Calculated properties

r2SCAN-D4//ωB97X-D3(BJ) gives H⁻ formation from gaseous NHCl by electron-induced ion-pair dissociation, leaving NCl⁺ (remark: not checked against measurements) a thermodynamic threshold energy at 0 K of 13.53 eV. ωB97X-D3(BJ) gives gaseous HfH3(SH)⁻ (doublet, anion of: trihydrido(sulfanyl)hafnium) a zero-point energy E_ZP of 0.627 eV, a lowest harmonic wavenumber ν̃_min of 224 cm^-1 and a highest harmonic frequency ω_max of 2571 cm^-1. rev-vdW-DF2 with HSE06 band edges predicts that silicon on the oxygen site in ferroelectric lithium metaniobate (R3c, No. 161) (each chemical potential set to the energy per atom of the pure element) (remark: an unsure finite-size correction; not checked against measurements) has an E_form (E_F at midgap) of -1.20 eV and a preferred defect charge q with the electron chemical potential at mid-gap of 6 e. transition-state theory on optB88-vdW//r2SCAN+rVV10 (no better than guessing on published processes) gives the initial uptake of MoO2Cl2 after the inhibitor 3-hexyne (100 Pa; a full layer wherever it stays) on bare Cu(111) versus amorphous HfO2 with 6.7 OH per nm² (precursor at 10 Pa) (remark: r2SCAN+rVV10 missed its lab check on sticking probabilities; first steps on ideal surfaces, not a film's selectivity; one patch of a glass that a learned potential made; the limits are for a further step that takes 1 s or no time; this approach missed its lab check on selectivity; uptake on Cu(111) is rough) a lower limit of log10 of the uptake-rate ratio Cu(111)/HfO₂ at 250 °C of -5.7, a lower limit of log10 of the uptake-rate ratio Cu(111)/HfO₂ at 400 °C of -8.2, a lower limit of log10 of the uptake-rate ratio Cu(111)/HfO₂ at 550 °C of -9.6, an upper bound on log10 of the uptake-rate ratio, Cu(111) to HfO₂, at 250 °C of 0.0, an upper bound on log10 of the uptake-rate ratio, Cu(111) to HfO₂, at 400 °C of -0.1 and an upper bound on log10 of the uptake-rate ratio, Cu(111) to HfO₂, at 550 °C of -0.3. PBE0-D3(BJ)//ωB97X-D3(BJ) gives the gas-phase dissociation Al(MeCp)Me2 → Al(MeCp)Me + CH3 (remark: not checked against measurements) a bond cleavage energy at 0 K of 3.16 eV. DD-PBE0 on HSE06 geometries predicts that a strontium-site vacancy in tetragonal strontium titanium trioxide (I4/mcm, No. 140) (charge -1, spin 1/2, about C1 symmetry, nucleus: Sr with 12 O at 2.62 to 2.87 Å, 2.72 Å from the atom with the most spin) (remark: this charge is never the stable one; some of the distortion may be the host's own; the isotropic part lacks core polarization) has an isotropic ⁸⁷Sr hyperfine coupling constant of 1.73 MHz and a ⁸⁷Sr anisotropic hyperfine coupling b (A∥ = a + 2b) of -0.01 MHz. r2SCAN+rVV10 on r2SCAN geometries gives an extra Ru atom in amorphous SiOₓ with x = 1.5 (charge 0, mean over cells' lowest sites) (remark: not checked against measurements; the glass is a bond-switching model) a formation energy with μ_Ru = E(bulk Ru) of 1.33 eV and a solution energy referenced to the isolated Ru atom of -5.34 eV. ωB97M-V/SMD//B3LYP-D4 gives the second transition state in the aqueous cleavage of the Si-C bond of Si(OH)3-CH2SiH3 (a cluster model of SiC or SiCO) by acid hydrolysis with H3O⁺ (no further explicit waters, etchant at 1 mol/L, direct path with no adduct; at this point: Si-O forms and Si-C breaks) a Si-C Wiberg bond order (bond to the leaving group) of 0.40, an IAO net charge q(Si) of the central atom of 1.95 e, an IAO partial charge of the leaving carbon atom of -1.02 e and a Wiberg bond index of the forming Si–O bond of 0.09. r2SCAN-D4//ωB97X-D3(BJ) gives the gas-phase ion-pair formation e⁻ + GeH2(NMe2)2 → GeH2(NMe2)⁺ + NMe2⁻ + e⁻ (remark: not checked against measurements) a thermodynamic threshold energy at 0 K of 8.81 eV. ωB97M-V/SMD//B3LYP-D4 predicts that aqueous-phase Si–O bond scission by H₃PO₄ + H₃O⁺ in the SiO₂ model cluster Si(OH)₃-OSiH₃ (associative mechanism, not the lowest pathway located, 3 additional explicit waters, preformed etchant complex at 1 mol/L) (remark: this method missed its lab check) has an activation free energy at 25 °C (largest rise from the reactants or any earlier minimum) of 72.0 kJ/mol. ωB97M-V//r2SCAN+rVV10 predicts that the ligand transfer O* + SF4 → O-SF3* + F*, which hands F to a top Zn atom (originally bonded to 3 O) on bare wurtzite ZnO(10-10) (1.34 nm² cell) (remark: not checked against measurements) has a pre-reaction adsorption energy, negative for a bound state of -1.30 eV and an energy of the product relative to the separated reactants of -1.47 eV. PBE0-D3(BJ)//ωB97X-D3(BJ) gives the gas-phase dissociative electron attachment e⁻ + SnMe3Et → SnMe3⁻ + C2H5 (remark: not checked against measurements) a thermodynamic threshold energy at 0 K of 1.20 eV. HISS gives interstitial Co in 4H-SiC (P63mc) (net spin 2 μB at charge +1 and 1 μB at charge 0, in a metastable form at charge 0) (remark: one charge is never the lowest (negative U); this method missed its lab check) an E(+/0) - E_VBM of 2.94 eV and an E_CBM - E(+/0) of 0.74 eV. r2SCAN+rVV10 gives Gd,Ta-codoped polar orthorhombic ZrO₂ (Pca2₁) with 6.25% Gd and 6.25% Ta on the cation sites (all stresses relaxed to zero, one SQS model Zr₂₈Gd₂Ta₂O₆₄, homogeneous (not domain-wall) switching with polar and spacer layers swapped) (remark: not checked against measurements) a ferroelectric switching energy barrier of 34.0 meV per formula unit, an energy of the switched state relative to the initial state, with the dopant sites unchanged of -2.4 meV per formula unit and a P_sp (half the switching charge along c) of 53.3 μC/cm². detailed balance with unit sticking on optB88-vdW//rev-vdW-DF2 predicts that RhF₄ adsorption on Si-terminated MnP-type RhSi(011), axes ordered b < a < c (remark: the same calculation in rev-vdW-DF2 missed its lab check on binding energies) has a log10 of the desorption rate constant in s⁻¹ at 200 °C of -45.7, a log10 of the desorption rate constant in s⁻¹ at 300 °C of -34.7 and a log10 of the desorption rate constant in s⁻¹ at 400 °C of -27.0. HSE06 predicts that P on N's site in wurtzite AlN (P63mc) (charge +1, spin 1/2, about C3v symmetry, nucleus: N with 4 Al at 1.88 to 1.91 Å, 3.15 Å from the atom with the most spin, mean of 3 alike) has a smallest-magnitude principal value of the ¹⁴N hyperfine tensor of 1.78 MHz, a nitrogen-14 hyperfine interaction tensor eigenvalue with the middle absolute value of 1.83 MHz, a largest-magnitude principal value of the ¹⁴N hyperfine tensor of 9.01 MHz and a core contribution to A_iso(¹⁴N) of -2.30 MHz. LAK on r2SCAN geometries gives an O atom (bonded to 2 Ga and 2 Zn; 3.33 Å from the defect) at an O vacancy holding one H (charge -1; as H on metal; the missing O was bonded to 1 In and 2 Ga; nearest metals Ga at 1.6 Å, In at 1.6 Å, Ga at 2.2 Å, In at 3.1 Å and Ga at 3.6 Å) in amorphous InGaZnO4 (cooled at 3 K/ps) (remark: such values missed their lab check; a learned potential made the glass; metals trap two of the electrons, and in HSE06 such forms are almost never as stable as charge +1) a ¹⁷O quadrupolar coupling constant C_Q of -1.82 MHz. LDA predicts that polar Pca2₁ HfO₂ containing Mg on 3.12% of cation sites together with compensating O-site vacancies on 1.56% of O sites ((001) layer strained biaxially by +3%, random alloy modelled by a single Hf₃₁MgO₆₃ SQS, no domain walls, long axis as 1 and polarization direction as 3, fluorite taken as the nonpolar reference) (remark: not checked against measurements) has an effective piezoelectric coefficient d33,f of a clamped film along the film normal of -6.66 pm/V. rev-vdW-DF2 predicts that cyclo[C(CH₂CH₃)CH₂CH₂CH₂CH₂CH]* → cyclo[C(CH₂CH₃)CH₂CH₂CH₂CHCH]* + H* on Mo(111) has a C–H distance in the transition state, breaking bond of 1.50 Å, an imaginary frequency of the transition state (magnitude, rigid slab) of 830 cm^-1, a Bader charge on the adsorbate in the transition state (net) of -0.91 e and a ΔE_ZPE‡ for the forward reaction of -0.12 eV. HSE06-D3(BJ)//r2SCAN+rVV10 gives the reaction O-H* + InCp → O-In* + CpH (InCp = (cyclopentadienyl)indium) on a-Al₂O₃ (7.2 OH/nm²) (cell footprint 1.11 nm²) (remark: not checked against measurements; one patch of a glass that a learned potential made; the slab has a lower form) an E(adsorbed products) − E(separated reactants) of -0.90 eV, an overall reaction energy, separated reactants to separated products of -0.34 eV and an energy required to desorb the gaseous product of 0.56 eV. r2SCAN ΔSCF predicts that a Zn atom (neighbours O at 1.92, 1.95 and 2.06 Å; H at 1.73 Å; nearest metal Zn at 2.83 Å; 1.73 Å from the defect) at an O vacancy holding one H (charge +1; as H on metal; the missing O was bonded to 3 In and 1 Zn; nearest metals Zn at 2.0 Å, In at 2.2 Å, In at 2.2 Å, In at 2.7 Å and Zn at 3.3 Å) in a-InZnO (In:Zn = 1:1) (remark: not checked against measurements; a learned potential made the glass; without the cell's charged background, about 0.2 eV higher per unit of positive charge) has a Zn 2p BE shift vs. mean Zn BE of the defect-free film of 0.31 eV. HSE06 gives a regular O atom (as a self-trapping site) near the interface of amorphous HfO2 on amorphous SiO2 (d = 0.3 Å from interface 1 into a-HfO₂, first shell 1 Hf / 1 Si) (remark: one site in one model; shallow levels aren't counted) a q for E_VBM ≤ E_F ≤ E_CBM in a-HfO₂ of 0.00 e. r2SCAN-D4//ωB97X-D3(BJ) predicts that the RuF(CO)⁻ + CO channel of dissociative attachment to RuF(CO)₂ in the gas phase (remark: not checked against measurements) has a thermodynamic threshold energy at 0 K of 0.30 eV. PBE0-D3(BJ)//ωB97X-D3(BJ) predicts that the gas-phase dissociation Mo(EtCp)2H2 → Mo(EtCp)H2 + EtCp (remark: not checked against measurements) has a bond cleavage energy at 0 K of 4.85 eV. HSE06 on r2SCAN geometries gives an added Cu atom in a-SiCN:H (H content 21 at.%) (charge state +1, E_F at midgap, averaged over the lowest-energy site of each cell) (remark: not checked against measurements; the glass is a bond-switching model; the guest binds to a flaw of the glass in some cells; the glass settled further in some cells) a solution energy referenced to the isolated Cu atom of -2.31 eV. PBE0-D3(BJ)//ωB97X-D3(BJ) gives the RhH(CO)⁻ + CO channel of dissociative attachment to RhH(CO)₂ in the gas phase (remark: not checked against measurements) a thermodynamic threshold energy at 0 K of 0.51 eV. a collision-limit estimate on ωB97M-V//PBE0-D3(BJ) gives the gas-phase reaction [AlMe2(OH)]2 → 2 AlMe2(OH) (remark: not checked against measurements) a log10 of an upper bound on the high-pressure rate constant in s⁻¹ at 200 °C of -4.7, a log10 of an upper bound on the high-pressure rate constant in s⁻¹ at 300 °C of -0.4 and a log10 of an upper bound on the high-pressure rate constant in s⁻¹ at 400 °C of 2.7. PBE0-D3(BJ) gives gaseous [W(NMe2)5]2 (remark: a ground state's spin is unsure) a singlet–triplet gap, E(triplet) − E(singlet) of 0.0 kJ/mol. DD-PBE0 gives interstitial H in amorphous In-Ga-Zn oxide (In:Ga:Zn = 10:1:1) (remark: a learned potential made the glass; not checked against measurements) a standard deviation of ε(+1/-1) across sites (hydride only for q = -1) of 0.19 eV. ωB97M-V//ωB97X-D3(BJ) gives gaseous LaCl2Br (name: bromodichlorolanthanum) a Br 4p AO contribution to the ionized MO (vertical ionization) of 89 %, a Cl 3p AO contribution to the ionized MO (vertical ionization) of 7 % and an rms radius of the hole orbital for vertical ionization of 1.7 Å. r2SCAN-D4//ωB97X-D3(BJ) gives gaseous LiF (name: lithium fluoride) (remark: this method's mean absolute error is over its lab check's limit) an adiabatic electron affinity of 0.40 eV. PBEsol on r2SCAN geometries gives Ag on Cu's site at the intrinsic stacking fault on (111) in Cu (Fm-3m) (remark: not checked against measurements) a segregation energy at the site closest to the fault plane (negative = bound) of -0.015 eV.